First-principles data

Within PBE0-D3(BJ)/SMD//B3LYP-D4, H₂F₃⁻-induced Si–N scission of Si(OSiH₃)(NH₂)₂-NHSiH₃ (SiON cluster model) in water (3 further explicit waters, etchant at 1 mol/L, associative path) (remark: this method missed its lab check; in ωB97M-V/SMD it lies below a neighboring minimum, so is no barrier from that side) is found to have a Gibbs energy of the fourth transition state relative to the separated reactants (H transfer, 25 °C) of -43.1 kJ/mol.

Within ωB97M-V/C-PCM//B3LYP-D4, the splitting of Si(OH)F₂-OSi(OH)₃ (model cluster for SiO₂) at its Si–O bond by aqueous HF with two etchant molecules taking part (3 further explicit waters, etchant at 1 mol/L, its parts already together, associative path) (remark: this method missed its lab check; in ωB97M-V/SMD it lies below a neighboring minimum, so is no barrier from that side) is found to have a Gibbs energy of the fourth transition state relative to the separated reactants (H transfer, 25 °C) of 1.5 kJ/mol.

Within PBE0-D3(BJ)/SMD//B3LYP-D4, the attack of HF on SiF₃-OHf(OH)₃ (a cluster representing hafnium silicate) that breaks the Si–O bond in water (3 further explicit waters, etchant at 1 mol/L, associative path) (remark: this method missed its lab check; in ωB97M-V/SMD it lies below a neighboring minimum, so is no barrier from that side; includes the metal's uptake of water; the metal may hold too few waters; forms with a further bridge, which can be much lower, were left out) is found to have a Gibbs energy of the fourth transition state relative to the separated reactants (H transfer, 25 °C) of -39.8 kJ/mol.